Calculated properties

AuCu3-type Sn3Y [Pm-3m], (1 1 1) surface, 10.7 Å slab by DFT (r2SCAN) -> mean nearest-neighbour (NN) spacing 3.135 Å, slab thickness between the outermost nuclei 8.306 Å, shortest interatomic contact 3.116 Å
FeMnB3 [Cmcm], (0 0 1) surface, 8.8 Å slab by DFT (r2SCAN) -> mean nearest-neighbour (NN) spacing 1.894 Å, slab thickness between the outermost nuclei 7.479 Å, shortest interatomic contact 1.653 Å
Co3MoSi5 [P3m1], (11-20) surface, 7.5 Å slab by DFT (r2SCAN) -> mean nearest-neighbour (NN) spacing 2.270 Å, slab thickness between the outermost nuclei 5.822 Å, shortest interatomic contact 2.228 Å
RbCo3O6 [C2/m], (010) surface, 8.4 Å film by DFT-PBEsol -> mean nearest-neighbour (NN) spacing 1.909 Å, slab thickness between the outermost nuclei 6.880 Å, shortest interatomic contact 1.729 Å
Pt3Cu2 [P-3m1], (10-10) surface, 4.7 Å film by DFT (r2SCAN) -> mean nearest-neighbour (NN) spacing 2.519 Å, slab thickness between the outermost nuclei 4.136 Å, shortest interatomic contact 2.482 Å
GaNiHf [P-62m], (10-10) surface, 5.9 Å slab by DFT (r2SCAN) -> mean nearest-neighbour (NN) spacing 2.522 Å, slab thickness between the outermost nuclei 4.468 Å, shortest interatomic contact 2.423 Å
YPdAs [Pnma], (100) surface, 10.4 Å film by DFT (r2SCAN) -> mean nearest-neighbour (NN) spacing 2.656 Å, slab thickness between the outermost nuclei 9.717 Å, shortest interatomic contact 2.508 Å
In2Ti6O [Fm-3m], (1 1 1) surface, 14.3 Å slab by DFT (r2SCAN) -> mean nearest-neighbour (NN) spacing 2.304 Å, slab thickness between the outermost nuclei 12.67 Å, shortest interatomic contact 2.081 Å